| compound | symmetry | case | theory | remark | result |
|---|---|---|---|---|---|
| AgInTe2 | Pna21 | Pb substituting for In, 1 in 8 | DFT (LDA) | doubtful: the moment doesn't fit the electron count, so bands are partly filled on this k-mesh | net spin magnetisation per cell 0.560 μB; largest single-site spin moment (m_max) 0.117 μB |
| Br₆NaRb₂Sc | I4/m | neutral Br-site vacancy (4-fold site), 30-atom cell | DFT-r2SCAN | - | net spin magnetisation per cell 1 μB; largest single-site spin moment (m_max) 0.489 μB |
| Sc7NiI12 | R-3 | neutral Sc interstitial, 40-atom cell | DFT-PBEsol | doubtful | net spin magnetisation per cell 0.215 μB; largest single-site spin moment (m_max) 0.169 μB |
| t-LaO₄V | - | Li-for-vanadium substitution, 1 in 6 | DFT-PBEsol | - | net spin magnetisation per cell 4 μB; largest single-site spin moment (m_max) 0.741 μB |
| orthorhombic CKN | Pmmn | O-for-N substitution, 1 in 8 | DFT-r2SCAN | - | net spin magnetisation per cell 1 μB; largest single-site spin moment (m_max) 0.191 μB |
| scheelite-type MoO₄Sr | I4₁/a | Gd-for-Mo substitution, 1 in 4 | PBEsol+SOC | - | net spin magnetisation per cell 3.957 μB; largest single-site spin moment (m_max) 6.637 μB; max. abs. orbital moment on a single atom 0.044 μB |
| STe₂Zn₃ | C222 | Al-for-Zn substitution (next to 4 Te), 1 in 12 | BEEF-vdW | doubtful | net spin magnetisation per cell 0.137 μB; largest single-site spin moment (m_max) 0.013 μB |
| Sr2SnO4 | P42/ncm | Bi substituting for Sn, 1 in 4 | DFT-HSE06 | doubtful | net spin magnetisation per cell 0.500 μB; largest single-site spin moment (m_max) 0.107 μB |
| CrITe₂ | C2/m | neutral I-on-Te antisite defect (next to 1 Cr and 2 Te), 24-atom cell | rVV10 | doubtful: the moment doesn't fit the electron count, so bands are partly filled on this k-mesh | net spin magnetisation per cell 16.04 μB; largest single-site spin moment (m_max) 3.035 μB |
| CNa | Immm | Mg-for-Na substitution, 1 in 16 | DFT-PBEsol | doubtful | net spin magnetisation per cell 0.105 μB; largest single-site spin moment (m_max) 0.002 μB |
| InO | I4/mmm | Pb-for-In substitution, 10% Pb | DFT (LDA) | doubtful | net spin magnetisation per cell 0.372 μB; largest single-site spin moment (m_max) 0.156 μB |
| chalcopyrite BCuSe₂ | - | Bi-for-Se substitution, 5% Bi | DFT-PBEsol | doubtful | net spin magnetisation per cell 0.332 μB; largest single-site spin moment (m_max) 0.035 μB |
| InK₂NaSb₂ | Cmce | Pb-for-In substitution, 1 in 4 | DFT-r2SCAN | doubtful: the moment doesn't fit the electron count, so bands are partly filled on this k-mesh | net spin magnetisation per cell 0.834 μB; largest single-site spin moment (m_max) 0.099 μB |
| ordered BeS₀.₅Se₀.₅ | P4̄m2 | P-for-S substitution, 1 in 16 | DFT-r2SCAN | - | net spin magnetisation per cell 1 μB; largest single-site spin moment (m_max) 0.295 μB |
| ordered ZnSe₀.₅Te₀.₅ | Pmm2 | neutral Te-on-Zn antisite defect (next to 4 Te), 24-atom cell | LAK | doubtful | net spin magnetisation per cell 0.272 μB; largest single-site spin moment (m_max) 0.062 μB |
| hexagonal O₃TiZn | - | Co-for-Zn substitution, 1 in 8 | PBEsol+U | - | net spin magnetisation per cell 3 μB; largest single-site spin moment (m_max) 2.647 μB |